Calculated properties

180° domain wall on the (10-10) plane in wurtzite CuBr, zigzag domain wall with the IDB* atomic structure / r2SCAN+rVV10 (remark: not checked against measurements; small changes of the gap are unreliable) / calculated band gap (of a single domain, on the supercell's k-mesh): 0.92 eV / calculated band gap (with the walls, on the supercell's k-mesh): 0.90 eV / valence band edge relative to a single domain's: -0.06 eV / conduction band edge relative to a single domain's: -0.08 eV
a stack of α-In2Se3-type In2S3 (fourfold side up), α-In2Se3-type In2S3 (fourfold side up) and α-In2Se3-type In2S3 (fourfold side down) (bottom to top) in AcBbA BaCcB CaAbC stacking, sites lettered from the bottom, anions in capitals / optB86b-vdW (remark: not checked against measurements; rough, as the gap is nearly or fully closed; a negative gap means that bands overlap) / calculated band gap: -0.04 eV
Zn-substituted wurtzite Al0.67Sc0.33N, 6.25% on cation sites, with 2.08% of N sites vacant to compensate, cell and ions relaxed to zero stress, single Al29Sc16Zn3N47 SQS cell / HSE06 on r2SCAN+rVV10 geometries (remark: this method missed its lab check) / calculated band gap (counting any defect levels): 2.49 eV
wurtzite-structure AlN with 8.33% of its cation sites occupied by Lu, (0001)-oriented film at +1% biaxial strain, single Al44Lu4N48 special quasirandom structure / HSE06 on r2SCAN+rVV10 geometries (remark: this method missed its lab check) / calculated band gap (counting any defect levels): 5.07 eV
Gd-substituted Pbca ZrO2 (antipolar orthorhombic), Gd/(all cations) = 12.5%, compensating O vacancy site fraction = 3.12%, cell and ions relaxed to zero stress, single Zr28Gd4O62 SQS cell / HSE06 on r2SCAN+rVV10 geometries (remark: not checked against measurements; 4f levels left out) / calculated band gap (counting any defect levels): 5.20 eV
antipolar o-ZrO2 (Pbca) containing 6.25 cation% Ge in successively filled adjacent cation layers perpendicular to [010] of the polar phase, Zr30Ge2O64 supercell, zero stress / r2SCAN meta-GGA (remark: not checked against measurements) / calculated band gap (counting any defect levels): 4.13 eV
wurtzite-structure AlN with 41.7% of its cation sites occupied by Er, cell and ions relaxed to zero stress, single Al28Er20N48 SQS cell / HSE06 hybrid DFT (remark: this method missed its lab check; 4f levels left out) / calculated band gap (counting any defect levels): 3.71 eV
tin-doped HfO2 in the polar Pca2_1 phase, Sn on 3.12% of cation sites, cell relaxed to zero stress, single Hf31SnO64 SQS, all units switched together via the tetragonal structure / HSE06 on r2SCAN+rVV10 geometries / calculated band gap (at the transition state): 5.88 eV
wurtzite-structure Ga0.75Sc0.25N with 16.7% of its cation sites occupied by Gd, cell and ions relaxed to zero stress, single Ga28Sc12Gd8N48 SQS cell / r2SCAN+rVV10 (remark: the same calculation in HSE06 missed its lab check; 4f levels left out) / calculated band gap (counting any defect levels): 2.51 eV
TiO2 (rutile phase, 8-f.u. supercell, 1 Ti replaced with Hf), (001) epilayer with 0% biaxial strain, sp. gr. C2/m / DD-PBE0 on r2SCAN+rVV10 geometries (remark: not checked against measurements) / calculated band gap: 3.23 eV
t-phase ZrO2 (P42/nmc) doped with 3.12% Ta (cation-site basis) and 1.56% N (anion-site basis), cell and ions relaxed to zero stress, single Zr31TaO63N SQS cell / r2SCAN meta-GGA (remark: not checked against measurements) / calculated band gap (counting any defect levels): 4.12 eV
antiparallel-stacked ZrSe2 bilayer in the AbC AcB configuration, compressive normal stress of 4 GPa across the layers, letters run bottom to top, capital letters denote anions / DFT-LDA (remark: not checked against measurements) / calculated band gap: 0.17 eV